HfSiO4 in the amorphous state, one H2 molecule, TS at one cell's bottleneck, 2 Hf/4 Si/6 O ring, center 2.23 Å from nearest undisplaced glass atom, min. contact H–O 2.12 Å by r2SCAN+rVV10 (remark: a learned potential made the glass) → net Bader charge on the molecule -0.01 e, molecular bond length 0.742 Å, maximum host-atom displacement 0.23 Å, strain energy stored in the glass 0.11 eV
(01-12)-oriented InF3 surface, reaction In(NMe2)3* → In vacancy + In(NMe2)3(g) at a top In atom (originally bonded to 6 F), 1.17 nm² surface cell by r2SCAN+rVV10 (remark: not checked against measurements; a state may be metastable) → ΔE_des of the etch product 4.79 eV
beta-trisilicon tetranitride, Re replacing Si (Re_Si), spin state with total moment 1 μB for defect charge -4 and 2 μB for defect charge -5, metastable form of the defect at charge -5 by HSE06 (remark: one charge is never the lowest (negative U); an unsure charge correction; one charge would lose its carrier to a band) → mass-weighted lattice relaxation ΔQ between the -4 and -5 charge states 4.14 amu^½ Å, peak atomic displacement for the -4/-5 charge-state pair 0.53 Å
the reaction Mo(CH3C(O)CC(CH3)O)(acac)2* → Mo(acac)2* + CH3C(O)CC(CH3)O* on Mo(110), acac: acetylacetonate by rev-vdW-DF2 → TS Mo···O distance (bond cleavage) 2.87 Å, imaginary frequency of the transition state (magnitude, rigid slab) 31 cm-1, net charge on the adsorbate at the saddle point (Bader partitioning) -3.89 e, ΔE_ZPE‡ for the forward reaction -0.04 eV
bare Rh(111), Si atom (in C6H14NSi; bonded to N, and to 3 Rh of the surface) of reacted SiH3(NiPr2) (split into C6H14NSi (on Rh) and 3 × H (on Rh)), coverage 1.01 per nm² by r2SCAN+rVV10 (remark: other products may be lower) → Si-N bond distance 1.68 Å, minimum adsorbate–substrate bond length d(Si–Rh) 2.26 Å, largest Si(adsorbate)–Rh(surface) bond distance 2.29 Å, z − z(top heavy atom of the adsorbate-free surface) 1.7 Å
dissociation of adsorbed AlBr2 into AlBr* and Br* on Al-terminated Al3Ti(110) by harmonic transition-state theory on r2SCAN+rVV10//rev-vdW-DF2 (remark: the same calculation in rev-vdW-DF2 missed its lab check on barriers) → 200 °C forward rate constant, log10(k/s⁻¹) 8.8, 300 °C forward rate constant, log10(k/s⁻¹) 9.5, 400 °C forward rate constant, log10(k/s⁻¹) 9.9, log10 of the backward rate constant in site⁻¹ s⁻¹ at 300 °C and unit coverages 12.1
underdense amorphous InGaZnO4 of density 5.24 g/cm³, O atom (neighbours Ga at 1.91 Å (which has 3 O), Zn at 1.93 Å (4 O), Zn at 2.02 Å (3 O), Zn at 2.09 Å (4 O); 2.68 Å from the defect) at an O vacancy holding one H (charge -1; as H on metal; the missing O was bonded to 1 In, 1 Ga and 1 Zn; nearest metals In at 1.5 Å, Ga at 1.7 Å, Zn at 1.9 Å, Zn at 3.4 Å and Zn at 3.4 Å) by LAK on r2SCAN geometries (remark: such values missed their lab check; a learned potential made the glass; metals trap two of the electrons, and in HSE06 such forms are almost never as stable as charge +1) → ¹⁷O quadrupolar coupling constant C_Q -2.84 MHz, EFG asymmetry parameter η 0.37
hexagonal GaN (P63mc) in which Se substitutes for 1.39% of the N (dopant concentration 6.1×10²⁰ cm⁻³), periodic dopants in the neutral charge state, lattice vectors of the r2SCAN-relaxed undoped host by r²SCAN (remark: not checked against measurements) → Δ(EF − E_CBM) on switching on spin-orbit coupling for the pristine host in the rigid-band approximation (RBA) at the same n-type carrier density 0.000 eV
tetragonal germanium(IV) oxide, pair made of the Ge vacancy and a H interstitial (V_Ge–H_i), ground-state configuration in each charge state by DD-r2SCAN (remark: not checked against measurements) → lowest principal value of the force dipole tensor at defect charge q = -3, Fermi level at the top of the valence band (positive when it dilates the crystal) 4.0 eV, elastic dipole P_mid (intermediate eigenvalue, positive for outward expansion of the crystal), charge -3, EF = VBM 13.2 eV, largest principal value of the elastic dipole tensor in charge state -3 with the Fermi level at the VBM (positive for lattice expansion) 14.7 eV
Si-N cleavage reaction in silicon nitride wet etching by aqueous NH2O⁻ (model cluster Si(OH)3-NHSiH3), 3 added explicit waters, c(etchant) = 1 mol/L, along the associative path by r2SCAN-D4/SMD//B3LYP-D4 (remark: this method missed its lab check; in ωB97M-V/SMD it lies below a neighboring minimum, so is no barrier from that side) → free energy of the third transition state (Si-N bond breaking with hydrogen transfer) with respect to the isolated reactants at 25 °C 21.1 kJ mol⁻¹
a-GaZnO (Ga:Zn = 1:1), H atom (neighbours Zn at 1.77 Å (which has 3 O), Zn at 1.87 Å (4 O); nearest O at 2.51 and 2.60 Å) with the most spin in its sphere at interstitial H (charge 0; as H on metal; nearest metals Zn at 1.8 Å, Zn at 1.9 Å, Zn at 3.0 Å, Ga at 3.2 Å and Zn at 3.3 Å) by LAK on r2SCAN geometries (remark: a learned potential made the glass; the structure isn't a minimum in HSE06; this form is never the stable one in HSE06) → isotropic ¹H HFCC 714 MHz, ¹H A-tensor principal value (smallest by absolute value) 713 MHz, ¹H hyperfine coupling tensor principal component (intermediate in magnitude) 713 MHz, ¹H hyperfine coupling tensor principal component (largest in magnitude) 715 MHz
Si(111) with every top Si atom bearing a single H, etch step F2(g) → F (on a further H) + F (on a further Si), with the surface's Si-H parted, which frees HF (the first reaction of F2 near the Si-Si back bond of (*Si)3SiF), 1.15 nm² surface cell by r2SCAN+rVV10 (remark: this method missed its lab check on barriers; another bond may react more easily; no saddle was found) → forward activation energy, relative to the initial state (IS) 0.00 eV
bare Ir(111), reaction TiCl3* → TiCl2* + Cl* (further dissociation; following TiCl4 → TiCl3* + Cl*; the grafted Ti is bonded to three Ir of the surface), 1.02 nm² cell by RPBE//r2SCAN+rVV10 (remark: not checked against measurements) → ΔrE 0.37 eV, ΔE_rxn, product at the best site found 0.34 eV
Si vacancy with added 2 H near the interface of SiO2 on Si(001) (model 3), at a depth of 3.4 Å in the Si from interface 1 by TASK (remark: one site in one model; one charge is only metastable; includes a wider rearrangement of the stack; the same calculation in HSE06 missed its lab check) → ε(+2/+1) − E_VBM, Si -0.10 eV, ε(+2/0) − E_VBM, Si -0.41 eV, ε(+1/0) − E_VBM, Si -0.71 eV
Si-N bond scission by aqueous H2SO4 in Si(NHSiH3)2F-NHSiH3 (a model cluster for Si3N4), 3 extra explicit H2O, [preassociated etchant] = 1 M, associative mechanism by ωB97M-V/SMD//B3LYP-D4 (remark: this method missed its lab check) → free energy of the pre-reaction complex with respect to the isolated reactants at 25 °C 13.3 kJ mol⁻¹, relative Gibbs free energy of TS1 (Si-O bond forming and 2 H transfers, 25 °C, separated reactants set to zero) 21.3 kJ mol⁻¹, Gibbs free energy of the intermediate (adduct) relative to the separated reactants at 25 °C 3.1 kJ mol⁻¹, ΔG_TS2 relative to the free reactants (Si-N breaking, T = 25 °C) 17.7 kJ mol⁻¹, Gibbs free energy of the product complex relative to the separated reactants at 25 °C -54.4 kJ mol⁻¹
dissociation of gaseous SnHI2⁺ into SnI2 and H⁺ by ωB97M-V//ωB97X-D3(BJ) (remark: not checked against measurements) → energy change on dissociation at 0 K 7.08 eV
SiO2 (amorphous, Si:OH = 6:1, model formula Si36O75H6), reaction Si-OH + H2 → Si-H + H2O of one molecule with one Si-OH bond, single typical site, bond length 1.62 Å, target Si coordination: 4 O, leaving O coordination: 1 H and 1 Si, angle to the bond at O: 124° by r2SCAN on r2SCAN+rVV10 geometries (remark: not checked against measurements; the glass is a bond-switching model) → E(pre-reaction complex) − E(empty glass) − E(free molecule) 0.13 eV
an As dangling bond (backed by one As, one Ga and one In) with added F near the interface of Al2O3 on As-terminated In0.5Ga0.5As(001), 0.9 Å into the In0.5Ga0.5As from interface 1, the upper As-terminated (001) face of In0.5Ga0.5As against Al2O3 by r²SCAN (remark: one site in one model; the site was built around H, so may be tight; a lower structure may be missing; the passivant doesn't stay bonded at the defect; the defect moves or rebonds away from this site; not checked against measurements) → binding energy Eb referenced to an isolated F atom, positive for a bound state, with the defect charge unchanged at -1 5.40 eV, E_bind(F) (relative to the isolated atom, εF at the VBM of In0.5Ga0.5As, positive if exothermic) 5.40 eV, binding energy relative to an isolated F atom with the Fermi level at midgap of In0.5Ga0.5As (positive = bound) 5.40 eV, energy gain on capture of a neutral F atom from vacuum (Fermi level at the In0.5Ga0.5As conduction-band minimum, positive if exothermic) 5.46 eV
pristine tungsten (110) substrate, adsorbed product of the step SiH2Cl2 → SiH2Cl* + Cl*, surface coverage 0.88 nm⁻² by r2SCAN on r2SCAN+rVV10 geometries (remark: the product may have lower forms) → post-adsorption work function φ 4.81 eV
(0001)-oriented Ru with a (2×2) superstructure of hcp-bound O (one O per four surface Ru atoms), reaction aniline → C6H6N* + H* (by C-H scission, on the surface's metal atoms), 1.01 nm² supercell by optB88-vdW//r2SCAN+rVV10 (remark: not checked against measurements) → annealed-surface reaction energy, separated reactants to adsorbed products -0.97 eV
zinc-blende Si0.5Ge0.5 in F-43m, Si self-interstitial (Si_i), an ordered alloy, charge 0, C1 symmetry by r²SCAN → average distance between the defect Si atom and 3 neighboring Si atoms (64-site supercell, single k-point) 2.363 Å, total spin moment m_spin 0 Bohr magnetons
the gas-phase dissociation GeCl4 → GeCl3 + Cl by r2SCAN-D4//ωB97X-D3(BJ) (remark: not checked against measurements) → bond strength (BDE, 0 K) 3.68 eV
α-gallium sesquioxide, Zn replacing Ga (Zn_Ga) by r²SCAN → nearest-neighbour Zn–O distance, charge state +1 1.96 Å, off-center distance of the Zn dopant, charge state +1 0.03 Å, nearest-neighbour Zn–O distance, charge state 0 1.94 Å, off-center distance of the Zn dopant, charge state 0 0.02 Å, nearest-neighbour Zn–O distance, charge state -1 1.97 Å, off-center distance of the Zn dopant, charge state -1 0.12 Å
aqueous-phase ligand substitution step [Ni(NH3)(H2O)5]²⁺ + NH3 ⇄ [Ni(NH3)2(H2O)4]²⁺ + H2O by ωB97M-V/SMD//B3LYP-D4 with no outer waters (remark: this method missed its lab check; the method's mean absolute error on like measurements is 8.1 log units) → lg K for complex formation at 25 °C 5.0, standard Gibbs energy of reaction (ΔrG°) at 25 °C -28.8 kJ mol⁻¹
a free-standing (110) film of 4 cation layers cut from non-polar orthorhombic (Pbcn) Hf0.5Zr0.5O2, indexed on a 5.0 × 5.7 × 5.2 Å cell, Hf and Zr in alternate planes, bare by one-shot HSE06 on r2SCAN+rVV10 orbitals and geometries (remark: not checked against measurements; the k-mesh can miss a band edge) → average ionization potential of the two surfaces 7.40 eV, mean electron affinity of the two faces 1.62 eV, computed VBM–CBM gap (counting any surface states) 5.78 eV
gas-phase reaction ZrCl4(py) → ZrCl4 + pyridine, py: pyridine by a collision-limit estimate on ωB97M(2)//PBE0-D3(BJ) (remark: not checked against measurements) → log₁₀ of the upper-bound high-pressure-limit rate coefficient in s⁻¹ at 200 °C 7.0, log₁₀ of the upper-bound high-pressure-limit rate coefficient in s⁻¹ at 300 °C 8.9, log₁₀ of the upper-bound high-pressure-limit rate coefficient in s⁻¹ at 400 °C 10.2
the gas-phase ion-pair formation e⁻ + InH2(iPr) → InH(iPr)⁺ + H⁻ + e⁻ by PBE0-D3(BJ)//ωB97X-D3(BJ) (remark: not checked against measurements) → reaction threshold energy from thermochemistry at 0 K 8.29 eV
bare W(110) vs. methylated amorphous SiO2 standing in for SiOCH, σ(Si-CH3) = 2.8 nm⁻², σ(OH) = 1.4 nm⁻², initial uptake of bis(ethylcyclopentadienyl)ruthenium after the inhibitor (dimethylamino)trimethylsilane (100 Pa; a layer with a one-molecule gap in each cell wherever it stays, which leaves SiOCH with none), precursor pressure of 10 Pa by transition-state theory on optB88-vdW//r2SCAN+rVV10 (no better than guessing on published processes) (remark: r2SCAN+rVV10 missed its lab check on sticking probabilities; first steps on ideal surfaces, not a film's selectivity; one patch of a glass that a learned potential made; the slab may have a lower form; this approach missed its lab check on selectivity; uptake on SiOCH may be too high; uptake on W(110) may be too high) → lg of the substrate-to-substrate uptake rate ratio, W(110) divided by SiOCH, T = 250 °C 14.7, lg of the substrate-to-substrate uptake rate ratio, W(110) divided by SiOCH, T = 350 °C 12.4
NiAl in Pm-3m, free-standing 1.21 nm thick (110) film, 6 atomic layers, with 8.6 O atoms/nm² adsorbed in an ordered layer on the top face, 300 K, current along [001] by RPBE on rescaled r2SCAN geometries (remark: not checked against measurements) → ballistic conductance per unit width G/W 11.6 G₀/nm, ballistic electrical conductance divided by cross-section area 0.725 ×10¹⁵ S/m², ballistic conductance per area normalized to the bulk value 0.751, conductivity relative to bulk at the same constant relaxation time 0.554, G_bal/G_bal,clean along the same crystal direction 0.745
gaseous HfCl(OMe)2, name: chlorodimethoxohafnium by ωB97M-V without VV10//ωB97X-D3(BJ) → electric dipole moment 3.37 D
hydrogen interstitial (H_i) in the vicinity of the SiO2–4H-SiC(1-100) interface, 1.8 Å from interface 1 in a-SiO2, bonded to 1 O for q = +1 and to 1 O for q = -1 by HISS (remark: one site in one model; the H stays a proton, with its electrons on the stack's own atoms; the same calculation in HSE06 missed its lab check) → ε(+1/0) − E_VBM, 4H-SiC 1.84 eV, ε(0/-1) − E_VBM, 4H-SiC 2.07 eV
amorphous In-Zn oxide (In:Zn = 1:1), O atom (bonded to 2 In and 2 Zn; 3.30 Å from the defect) at an O vacancy holding two H (charge +2; as one H on metal and a hydroxyl; the missing O was bonded to 3 In and 1 Zn; nearest metals Zn at 1.9 Å, In at 2.2 Å, In at 2.2 Å, In at 2.7 Å and Zn at 3.3 Å) by r²SCAN (remark: such values missed their lab check; a learned potential made the glass; the structure isn't a minimum in HSE06) → ¹⁷O quadrupolar coupling constant C_Q -1.76 MHz, EFG asymmetry parameter η 0.56